Simulation summary

ilmenite potassium metaantimonate by optB86b-vdW → total magnetic moment per atom 0.0 μ_B/atom
HfPtAl intermetallic in P-62m by r2SCAN → total magnetic moment per atom 0.0 μ_B/atom
ordered In0.5Al0.5Te in I4/mcm by HSE06 → total magnetic moment per atom 0.0 μ_B/atom
Lu2TiO5 in Cmcm by r2SCAN+rVV10 → total magnetic moment per atom 0.0 μ_B/atom
holmium gallium silicide (Ho2Ga3Si) in P6/mmm by r2SCAN (remark: 4f moments left out) → total magnetic moment per atom 0.0 μ_B/atom
Rb3Ta(O2)4 (rubidium tetraperoxotantalate) in I-42m by PBEsol → total magnetic moment per atom 0.0 μ_B/atom
GdS2 in P21/c by r2SCAN+rVV10 → total magnetic moment per atom 0.0 μ_B/atom
Zn2SiO4 (zinc orthosilicate) in R-3 by HSE06 → total magnetic moment per atom 0.0 μ_B/atom
Bi2NiMnO6 (bismuth nickel manganese oxide) in C2/c by r2SCAN+U → total magnetic moment per atom 0.5 μ_B/atom [measured: Bi2NiMnO6 (monoclinic double perovskite, C2): saturation moment per atom = 0.41 μB (ceramic, 5 K, magnetic hysteresis loop)]
rubidium lanthanum telluride (RbLa3Te4) in P63/mmc by r2SCAN+rVV10 → total magnetic moment per atom 0.0 μ_B/atom
Mg3BN3 in P63/mmc by r2SCAN → total magnetic moment per atom 0.0 μ_B/atom
calcium palladium germanide (Ca2Pd2Ge) in C2/c by r2SCAN → total magnetic moment per atom 0.0 μ_B/atom